Computed values

Crystal & Case & Theory & Remark & Nuclear quadrupole interaction constant C_Q(¹¹⁵In) [MHz] & EFG asymmetry parameter η \\
\hline
amorphous InGaZnO4 with a low mass density of 4.75 g cm⁻³ & In atom (neighbours O at 2.14, 2.17, 2.17, 2.22 and 2.52 Å; H at 1.83 Å; nearest metal Zn at 2.99 Å; 1.83 Å from the defect) at an O vacancy holding one H (charge -1; as H on metal; the missing O was bonded to 3 In; nearest metals In at 2.0 Å, In at 2.2 Å, In at 2.3 Å, Ga at 3.2 Å and Zn at 3.6 Å) & DFT-r2SCAN & such values missed their lab check, which had only other elements; a learned potential made the glass; it may ionize in a larger cell; metals trap two of the electrons, and in HSE06 such forms are almost never as stable as charge +1 & 86 & 0.47 \\